DFT results

formula & symmetry & system & functional & remark & result \\
\hline
GeTa & P213 & silicon-on-germanium substitution, 1 out of 16 & HSE06 & - & electronic density of states near the Fermi level (within about 0.4 eV) 0.261 states/eV per atom \\
Mo2N4TiV & P3m1 & - & HSE06 & - & electronic density of states near the Fermi level (within about 0.4 eV) 0.382 states/eV per atom \\
InSn2 & I4/mmm & (001) surface, 7.4 Å film & r²SCAN+rVV10+SOC & - & work function Φ 4.1 eV \\
AlPd5Pt2 & Pbam & neutral palladium monovacancy (site 3 of 3), 32-atom host supercell, chemical potentials taken from the elemental phases & r2SCAN & - & formation enthalpy 1.3 eV \\
Cu3Pd7 & C2/m & neutral copper monovacancy (next to 2 Cu and 10 Pd), 30-atom supercell, Pd-rich conditions & HSE06 & doubtful: it includes the strain energy of another functional's geometry & formation enthalpy 1.1 eV \\
spinel magnesium scandium selenide & - & neutral selenium self-interstitial, supercell size: 28 atoms & r2SCAN & - & largest host-atom relaxation distance 1.244 Å \\
Ba2InZn & Fm-3m & (110) slab, 8.7 Å thick layer & r2SCAN & - & mean nearest-neighbor separation 3.504 Å; geometric slab thickness excluding atomic radii 5.864 Å; smallest interatomic separation 3.356 Å \\
thortveitite-type Sc2Ge2O7 & C2/m & (110) surface, 15.4 Å film & r2SCAN & - & conduction band minimum below the vacuum level 2.9 eV \\
HfNbPdTi & P4mm & (110) slab, 11.5 Å thick layer & HSE06 & doubtful: it includes the strain energy of another functional's geometry & E_surf 2.1 J m-2 \\
Mg3MnN3 & P3 & - & MGGAC & - & max. atomic spin moment m_s 1.924 μB \\
Pb2SSe5Sn4 & P1 & iodine-on-selenium substitution (site 3 of 5), 1 out of 10 & PBEsol & - & energy of substitution 0.6 eV \\
Mo3S10TaW & Cm & atomically thin sheet, 2L & rVV10 & - & electronic density of states near the Fermi level (within about 0.2 eV) 0.276 states/eV per atom \\